Compound, Space group, Theory, Result
Ca8Ag2Sn, "C2/m, no. 12", r2SCAN, width of hyperbolic range 0.00 eV; mean interband ε2 from 800 to 2500 nm 36
La5Pb3, "P63/mcm, no. 193", r2SCAN, computed band gap with spin-orbit coupling 0.00 eV
Sc4IrCu2Al, "R-3m, no. 166", r2SCAN, field gradient Vzz (Cu) 0.08 ×10²¹ V/m²; field gradient's asymmetry (Cu) 0.00; quadrupole coupling size (Cu) 0.442 MHz; highest NQR line (Cu) 0.221 MHz; field gradient Vzz (Al) -0.84 ×10²¹ V/m²; field gradient's asymmetry (Al) 0.00
FrPdPo, C2/m, r²SCAN+rVV10, mean Bader charge (Fr) 0.73 e; mean Bader charge (Pd) -0.34 e; mean Bader charge (Po) -0.40 e
Sr2Cu6Zn3, R-3c, r2SCAN, mean Bader basin volume (Sr) 17.9 Å³; mean Bader basin volume (Cu) 17.7 Å³; mean Bader basin volume (Zn) 15.4 Å³
SrLa2Ru, R3m, r2SCAN, permittivity at 633 nm (ε1) 1.2; permittivity at 633 nm (ε2) 18
Cr3RuN, "Pm-3m, no. 221", r2SCAN, permittivity at 633 nm (ε1) -7.8; permittivity at 633 nm (ε2) 31
La2O2Se, "I4/mmm, no. 139", r2SCAN, mean Bader basin volume (La) 20.1 Å³; mean Bader basin volume (O) 13.4 Å³; mean Bader basin volume (Se) 36.5 Å³
BaMnBr5, "C2/c, no. 15", r²SCAN+U+rVV10, nearest neighbours (Mn–Br) 2.45 Å; nearest neighbours (Ba–Br) 3.31 Å
Ti6MnGa3, "P21/m, no. 11", r2SCAN, largest spin moment within a sphere 0.95 μB
LaGaSi2, "P-3m1, no. 164", r2SCAN, volume 21.6 Å³ per atom
Ti2Te, Pnnm, r2SCAN, volume 19.3 Å³ per atom
C14H12MnN6O6, P21/c, r²SCAN+rVV10, mean electron effective mass 4.50 electron masses
La4SiAs2, "I-42d, no. 122", r²SCAN+rVV10, field gradient Vzz (As) 5.38 ×10²¹ V/m²; field gradient's asymmetry (As) 0.30; quadrupole coupling size (As) 40.4 MHz; highest NQR line (As) 20.5 MHz
LaNiZn, "C2/m, no. 12", r2SCAN, reflectance (450 nm) 52 %; reflectance (550 nm) 53 %; reflectance (633 nm) 59 %; reflectance (650 nm) 60 %
GaUBr5, "C2/c, no. 15", r²SCAN+U, mean Bader basin volume (Ga) 27.0 Å³; mean Bader basin volume (U) 20.4 Å³; mean Bader basin volume (Br) 41.4 Å³